First-principles data

| formula | space group | system | theory | remark | result |
|---|---|---|---|---|---|
| low-temperature monoclinic bismuth phosphate | - | silicon atom occupying a phosphorus lattice site, Si doping level: 12.5% | hybrid DFT (HSE06) | doubtful: the run may have ended in a false, metastable or unconverged electronic or spin state | theoretical gap between filled and empty levels 0.000 eV |
| monoclinic GaZn₂AgSe₄ | Pm | indium atom occupying a gallium lattice site, on 1 of 4 sublattice sites | r2SCAN+rVV10 | - | theoretical gap between filled and empty levels 0.000 eV |
| orthorhombic Ag₂BaGeS₄ | I222 | neutral vacant germanium site, 32-atom simulation cell | r2SCANh | - | theoretical gap between filled and empty levels 0.000 eV |
| In3Ga5Se8 | P3m1 | Pb substituting for Ga (site 4 of 5), 1 in 15 | DD-PBE0 | - | theoretical gap between filled and empty levels 0.281 eV; largest spin moment on one atom 0.116 μB |
| cubic Rh₃HfB | Pm3̄m | neutral vacant boron site, 35-atom simulation cell | hybrid DFT (HSE06) | doubtful: the moment doesn't fit the electron count, so bands are partly filled on this k-mesh | theoretical gap between filled and empty levels 0.000 eV; net spin moment of the cell 1.75 μB; largest spin moment on one atom 0.137 μB |
| tetragonal GaInAs₂ | P4̄m2 | neutral vacant gallium site, 32-atom simulation cell | DFT-LDA | - | theoretical gap between filled and empty levels 0.000 eV |
| monoclinic Ga₃In₃As₄Sb₂ | Pm | tellurium atom occupying an arsenic lattice site (site 4 of 4), on 1 of 8 sublattice sites | DFT (r2SCAN) | - | theoretical gap between filled and empty levels 0.000 eV |
| rhombohedral VAg₃S₃Se | R3m | lead atom occupying a silver lattice site, on 1 of 12 sublattice sites | DFT (PBEsol) | - | theoretical gap between filled and empty levels 0.000 eV |
| rhombohedral HgCd₆Te₇ | R3m | neutral cadmium-on-tellurium antisite (site 2 of 7), 42-atom simulation cell | rMS-RPBEl | - | theoretical gap between filled and empty levels 0.089 eV |
| two-layer pseudowollastonite (CaSiO3) | C2/c | Nb substituting for Si (site 1 of 2), 1 in 6 | r2SCAN0 | - | theoretical gap between filled and empty levels 3.526 eV; net spin moment of the cell 1 μB |
| In6GaAs6Sb | P1 | neutral In interstitial, 28-atom cell | N12 | - | theoretical gap between filled and empty levels 0.000 eV |
| GaAl2BAs4 | R3m | - | SOGGA | - | theoretical gap between filled and empty levels 0.181 eV |
| Cd5Hg3Se6Te2 | P1 | neutral Hg interstitial, 32-atom cell | HSEsol | - | theoretical gap between filled and empty levels 0.153 eV |
| In2GaN3 | C2221 | - | DFT (PBEsol) | - | theoretical gap between filled and empty levels 0.076 eV |
| rhombohedral perovskite AlBiO₃ | - | erbium atom occupying a bismuth lattice site, on 1 of 8 sublattice sites | r2SCANh | - | theoretical gap between filled and empty levels 4.185 eV; net spin moment of the cell 3 μB; largest spin moment on one atom 2.975 μB |
| rhombohedral Ge₂Bi₂Te₅ | R3m | magnesium atom occupying a bismuth lattice site (site 1 of 2), Mg doping level: 25% | rVV10 | - | theoretical gap between filled and empty levels 0.000 eV |
| Sr3Cu2Zn2Sb4 | P-3m1 | Li substituting for Zn, 1 in 6 | DFT (PBEsol) | - | theoretical gap between filled and empty levels 0.000 eV |
| defect chalcopyrite manganese gallium selenide | - | germanium atom occupying a gallium lattice site (site 2 of 2), Ge doping level: 10% | RS-DDH | - | theoretical gap between filled and empty levels 0.988 eV; net spin moment of the cell 24 μB; largest spin moment on one atom 4.436 μB |
| cubic GaCuRhTa | F4̄3m | - | MGGAC | - | theoretical gap between filled and empty levels 0.118 eV |
| In4P2AsSb | Cm | Se substituting for As (site 2 of 2), 1 in 4 | hybrid DFT (HSE06) | - | theoretical gap between filled and empty levels 0.000 eV |
| monoclinic In₅P₃Sb₂ | C2 | - | DFT (PBEsol) | - | theoretical gap between filled and empty levels 0.075 eV |
| rhombohedral YLa₃O₆ | R3̄ | nitrogen atom occupying an oxygen lattice site (site 1 of 2), on 1 of 24 sublattice sites | DFT (r2SCAN) | - | theoretical gap between filled and empty levels 1.306 eV |
| orthorhombic nickel carbodiimide (NiCN₂) | Cmcm | neutral vacant nickel site, 32-atom simulation cell | BEEF-vdW | - | theoretical gap between filled and empty levels 0.000 eV |
| B1 lead sulfide | - | iridium atom occupying a lead lattice site, Ir doping level: 3.7% | hybrid DFT (HSE06) | - | theoretical gap between filled and empty levels 0.000 eV |